Compound, Symmetry, System, Method, Remark, Result
InGaZnO4 in the amorphous state, -, "In atom (neighbours O at 2.06, 2.07, 2.12, 2.17, 2.34 and 2.55 Å; nearest metal Ga at 2.89 Å; 3.3 Å from the defect) at interstitial H (charge 0; as H on metal; nearest metals Zn at 1.8 Å, Zn at 2.3 Å, In at 3.2 Å, Ga at 3.2 Å and In at 3.3 Å)", HSE06 on r2SCAN geometries, a learned potential made the glass; the structure isn't a minimum in HSE06; this method's Ga and In couplings were 30 to 70% too small in two measured radicals; the isotropic part lacks core polarization; this form is never the stable one in HSE06, isotropic hyperfine parameter a for In-115 -16.1 MHz; smallest-magnitude eigenvalue of the In-115 hyperfine matrix -15.7 MHz; ¹¹⁵In hyperfine coupling tensor principal component (intermediate in magnitude) -16.2 MHz; ¹¹⁵In hyperfine coupling tensor principal component (largest in magnitude) -16.4 MHz
gas-phase dissociative ionization e⁻ + AlMe2(NH3) → AlMe(NH3) + CH3⁺ + 2 e⁻, -, -, ωB97M-V//ωB97X-D3(BJ), not checked against measurements, thermochemical onset at 0 K 11.91 eV
"NH2/H-terminated AlN(10-10), with one NH2 per surface Al and one H per surface N", -, "reaction N-H* + AlMe3 → N-AlMe2* + CH4 (first ligand exchange), 0.93 nm² cell", RPBE//r2SCAN+rVV10, not checked against measurements, E_ads before reaction (negative = bound) -0.18 eV; E_rxn at the most stable site found (separated products vs. separated reactants) -1.39 eV
α-cristobalite SiO2(101) with 4.9 single silanols per nm², -, "Cl atom (in Cl4Ta; bonded to Ta; accepting an H bond from O; one of 3 alike) of the adsorbed product of the step O-H* + TaCl5 → O-TaCl4* + HCl, coverage 0.61 per nm²", HSE06 ΔSCF on r2SCAN+rVV10 geometries, "its lab check passed, but had no case like this; the product may have lower forms", "Cl 2p3/2 BE (vs. E_vac of the adsorbate-free surface, one-point calibration to experiment) 204.79 eV"
rutile-structured TiO2 with Ti-site Hf substitution (1 in 8 f.u.), -, "(110) film clamped to the lattice of SnO2, space group P1, the ideal rutile cell's axes a ≤ b, single domain at 0 K and fixed strain", DFT (PBEsol), "the same calculation in r2SCAN+rVV10 missed its lab check; functionals give different space groups; for one orientation of the dopants; the cell is polar, so this may be a frozen ferroelectric's response; undoped rutile TiO2 comes out much too soft", minimum principal static relative permittivity 55.8; middle eigenvalue of ε_static 70.1; max. principal static k-value 230
antiperovskite Y3TlC, -, r2SCAN structure, DFT (PBEsol), "its Fermi surface is small, so slight doping could change this greatly", average Fermi velocity 1.94 ×10⁵ m/s
CH3CH2I* → CH2CH2I* + H* on Ru(0001) precovered with 5.9 CH3/nm², -, 1.02 nm² cell, optB88-vdW//rev-vdW-DF2, the same calculation in rev-vdW-DF2 missed its lab check on clean surfaces' barriers; any barrier to entering the layer is left out; the saddle is mainly another motion than the bond's breaking; further bonds break past the saddle; the top lies below the separated reactants or products, energy of the activated complex relative to the reactant in the gas phase -1.05 eV
cyclo[CH(SiH2)CHCHCHCH] adsorbed on Sc/Si-terminated ScSi(010) (axes c < a < b), -, -, rev-vdW-DF2, the program warned about an electronic state, "net Bader charge of the adsorbate -0.90 e; work-function difference between the surface with and without the adsorbate, one adsorbate per 1.16 nm² 0.25 eV; wavenumber of the stiffest harmonic adsorbate mode 3113 cm-1"
β-Si3N4, -, "substitutional Os on the Si site, net spin 2 μB at charge +2 and 1 μB at charge +1", HISS, the spin is unsure, generalised configuration coordinate offset ΔQ between the +2 and +1 charge states 0.83 amu^½ Å; maximum ionic displacement between the +2 and +1 charge states 0.05 Å
a-BN (sp²), -, "one N2 molecule, at one cell's bottleneck, in a ring of 8 B and 8 N atoms, centred 2.1 Å from the nearest atom of the undisturbed glass, closest contact N to B 1.97 Å", transition-state theory on r2SCAN+rVV10, "not checked against measurements; the glass is a bond-switching model; for the intact gas, which may also react with the glass; uncertain by an order of magnitude or more; a real film may be far more permeable", base-10 logarithm of the gas permeability of that cell in mol/(m·s·Pa) at 25 °C in the dilute limit -43.5; base-10 logarithm of the gas permeability of that cell in mol/(m·s·Pa) at 200 °C in the dilute limit -33.1; base-10 logarithm of the gas permeability of that cell in mol/(m·s·Pa) at 400 °C in the dilute limit -27.8
θ-Al2O3, "C2/m, No. 12", "H–H defect pair (H_i–H_i), in its lowest form at each charge", DD-r2SCAN, the pair may not be bound; not checked against measurements, transition level ε(0/2-) measured from the VBM 6.30 eV; pressure coefficient of the energy separation from the VBM up to the (0/-2) level 14 meV/GPa; pressure coefficient of E_C − ε(0/-2) 31 meV/GPa
adsorbed Si2 on Rh(211), -, -, rev-vdW-DF2, an adsorbate's atoms are at most weakly bonded to each other, "net Bader charge of the adsorbate 1.29 e; work-function difference between the surface with and without the adsorbate, one adsorbate per 1.07 nm² 0.03 eV; wavenumber of the stiffest harmonic adsorbate mode 290 cm-1"
reaction ScCp3* + H* → ScCp2* + CpH* on Al/Sc-terminated Al3Sc(111), -, -, RPBE//rev-vdW-DF2, "only an estimate, as no saddle converged", transition-state energy relative to the separately adsorbed reactants 1.73 eV
CHOH(a) → HCO(a) + H(a) on the Si-terminated (112) face of the tetragonal polymorph of WSi2, -, -, harmonic transition-state theory on optB88-vdW//rev-vdW-DF2, the same calculation in rev-vdW-DF2 missed its lab check on barriers, "log₁₀(k_−1/s⁻¹), reverse step, per site with θ = 1 for each reacting adsorbate, T = 300 °C 0.6"
unsupported (100) nanosheet comprising 8 cationic layers of orthorhombic Pca21-HfO2, -, "polar axis c, bare", r2SCAN+rVV10, not checked against measurements, E_surf (mean of both faces) 2.0 J m⁻²; energy with respect to the bulk monoclinic (P21/c) phase 437.8 meV per cation; parent-crystal ΔE vs. bulk monoclinic (P21/c) 44.8 meV per cation; size of the vacuum-level shift from one face to the other 0.00 eV
elementary step MoO2F2* + Zn* → MoO2F* + ZnF* on Mo(110), -, -, RPBE//rev-vdW-DF2, "the saddle is only one stage's, and another may be higher; a lower path, on which other bonds change too, may exist; the barrier may be too low, as DFT didn't follow the whole path; DFT didn't follow the whole path", transition-state energy relative to the separately adsorbed reactants 0.66 eV
Ta, "Im-3m, No. 229", "substrate-free layer, 1.4 nm thick, parallel to the (110) plane, 6 atomic layers, 300 K, current along [1-1-1]", PBEsol + non-self-consistent spin-orbit coupling on rescaled r2SCAN geometries, not checked against measurements, ballistic conductance per unit width for a Fermi level shift of -0.2 eV 25.1 G₀/nm; ballistic conductance per unit width for a Fermi level shift of -0.1 eV 23.6 G₀/nm; ballistic conductance per unit width for a Fermi level shift of +0.1 eV 23.5 G₀/nm; ballistic conductance per unit width for a Fermi level shift of +0.2 eV 22.8 G₀/nm
2×1-reconstructed (100) face of silicon with one hydrogen atom chemisorbed on every dimer atom, -, "band of the symmetric C-H stretch of CH3 bonded to Si (3 modes per cell) at the reacting site after the step Si-H* + SiMe3(NMe2) → Si-SiMe3* + HNMe2, 1.2 nm² cell", DFT (PBEsol), not checked against measurements; the product may have lower forms, IR band intensity per simulation cell (electric field along the surface normal) 5.1 km/mol
"Hf0.5Zr0.5O2:Ti (Pca2₁, Ti on 6.25% of cation sites)", -, "(001) film at -1% biaxial strain, one quasi-random Hf15Zr15Ti2O64 cell, uniform polarization reversal with oxygen crossing the cation planes, through Pbcm", DFT (r2SCAN), not checked against measurements, "ferroelectric switching energy barrier 143.1 meV per formula unit; relative energy of the reversed state (initial state = 0, dopants not redistributed) 0.4 meV per formula unit; spontaneous polarisation along c, taken as half the switched charge 68.3 μC/cm2"
gas-phase reaction CH3NCNCH3 → CH3NC + CH3N, -, -, RPBE//PBE0-D3(BJ), not checked against measurements, enthalpy change for the reaction at 298 K 325.2 kJ/mol
gas-phase reaction Al(C2H5)2Cl → Al(C2H5)2 + Cl, -, -, ωB97M(2)//PBE0-D3(BJ), not checked against measurements, enthalpy change for the reaction at 298 K 513.8 kJ/mol
gas-phase ligand-exchange reaction WCl5 + SiH2I2 → WCl4I + SiH2ClI, -, -, transition-state theory with Eckart tunneling on ωB97M-V//ωB97X-D3(BJ), not checked against measurements; strong spin-orbit coupling is left out, common logarithm of the limiting high-pressure reaction probability per collision at 100 °C -13.7; common logarithm of the limiting high-pressure reaction probability per collision at 200 °C -12.1; common logarithm of the limiting high-pressure reaction probability per collision at 300 °C -11.0; common logarithm of the limiting high-pressure reaction probability per collision at 400 °C -10.2
tetragonal PbTiO3, P4mm, "interstitial P, with the pure elements as reservoirs", rev-vdW-DF2 with HSE06 band edges, a lower state may be missing; not checked against measurements, formation energy with the Fermi level at midgap 1.55 eV; q minimizing the formation energy E_f(q) at E_F = E_g/2 above the VBM 3 e
"bare CoSi2(111), ending in a Si-Co-Si trilayer", -, "O atom (bonded to 2 Si of the surface) of reacted O3 (split into 2 × O (on Si) and O (on Co and Si)), coverage 0.91 per nm²", r2SCAN on r2SCAN+rVV10 geometries, other products may be lower, "atoms-in-molecules (AIM) charge on O in the ground state -1.61 e; q_Bader(O) with the core hole (hole charge included) -0.97 e; number of electrons gained by the adsorbate on core-hole formation from Bader analysis, which overestimates the charge transfer 0.38"
Mo3Al, Pm-3n, "O trapped at a vacancy of Mo, O next to 1 Al and 3 Mo", DFT (r2SCAN), -, closest O-Al contact 1.83 Å; closest O-Mo contact 2.07 Å; off-center displacement of O from the vacancy at the nearest ideal Mo site 1.29 Å
"bare Ru(0001) vs. methylated a-SiO2 as a SiOCH model (2.8 nm⁻² Si-CH3, 1.4 nm⁻² OH)", -, "initial uptake of bis(ethylcyclopentadienyl)ruthenium after the inhibitor 1,2-ethanedithiol (100 Pa; a full layer wherever it stays), precursor at 10 Pa", transition-state theory on optB88-vdW//r2SCAN+rVV10 (no better than guessing on published processes), "r2SCAN+rVV10 missed its lab check on sticking probabilities; first steps on ideal surfaces, not a film's selectivity; one patch of a glass that a learned potential made; the limits are for a further step that takes 1 s or no time; the slab may have a lower form; this approach missed its lab check on selectivity; uptake on Ru(0001) is rough; uptake on SiOCH may be too high", "lower bound on the orders of magnitude by which uptake is faster on Ru(0001) than on SiOCH at 150 °C 7.6; upper bound on log10 of the uptake-rate ratio, Ru(0001) to SiOCH, at 150 °C 11.3"
missing O atom near the interface of amorphous Al2O3 with amorphous In3GaZn2O8, -, "6.6 Å into the amorphous In3GaZn2O8 from interface 2, total charge 0, reaction: the O vacancy + H2 → 2 H on its cations", r2SCAN + harmonic transition-state theory, "one path at one site in one model; the H2 is bound to the site; an end point may not be fully relaxed; more than one step, with one saddle converged; only H's modes are counted; no tunnelling; not checked against measurements", H/D KIE for the reverse step at 125 °C 2.1; H/D KIE for the reverse step at 400 °C 1.7
clean (-111)-oriented monoclinic ZrO2 surface, -, "surface O atom (bonded to H and 2 Zr; 0.1 Å above the adsorbate-free surface's top heavy atom) beside reacted HCl (split into Cl (on Zr) and H (on O)), coverage 0.75 per nm²", HSE06 ΔSCF on r2SCAN+rVV10 geometries, "its lab check passed, but had no case like this; other products may be lower", "O 1s BE (vs. E_vac of the adsorbate-free surface, one-point calibration to experiment) 536.75 eV; O 1s chemical shift referenced to the substrate's own O 1s line 1.57 eV"
"amorphous mixed oxide of indium, gallium and zinc in the atomic proportions 3:1:1", -, "In atom (bonded to 6 O; 3.17 Å from the defect) at interstitial H (charge -1; as H on metal; nearest metals Ga at 1.6 Å, Ga at 2.1 Å, Ga at 3.1 Å, In at 3.2 Å and In at 3.2 Å)", DFT (r2SCAN), "such values missed their lab check, which had only other elements; a learned potential made the glass; usually not the lowest form at this charge; the sign means little, as η is near 1", QCC C_Q for In-115 -188 MHz; asymmetry parameter η of the electric field gradient tensor 0.90
an antiparallel bilayer of SnS2 on HfS2 with its upper layer shifted 7/12 of the cell's long diagonal from AbC CbA stacking, -, "sites lettered from the bottom, anions in capitals, strained to a common lattice, AbC AcB is at 1/3", r2SCAN+rVV10, not checked against measurements, relative stacking energy (AbC AcB set to zero) 15.49 meV per unit cell; vertical distance between the nearest atomic planes of adjacent layers 3.167 Å; potential step (top vacuum minus bottom vacuum) -16.1 mV
reaction Ru(cyclo[CH2CHCHCHCHCH])* → Ru* + cyclo[CH2CHCHCHCHCH]* on Ru/Si-terminated CsCl-type RuSi(110), -, -, RPBE//rev-vdW-DF2, a much lower path may exist; DFT didn't follow the whole path, transition-state energy relative to the adsorbed reactant 2.35 eV
H-elimination step cyclo[CH(O)CH2CH2CHCHCH2CH2CH]* → cyclo[CCH(O)CH2CH2CHCHCH2CH2]* + H* on an Ir(111) slab, -, -, rev-vdW-DF2, -, "length of the breaking C-H bond in the transition state 1.59 Å; transition-state imaginary-mode wavenumber with immobile slab atoms, sign dropped 752 cm-1; net charge on the adsorbate at the saddle point (Bader partitioning) -0.57 e; zero-point energy contribution to the forward activation barrier -0.11 eV"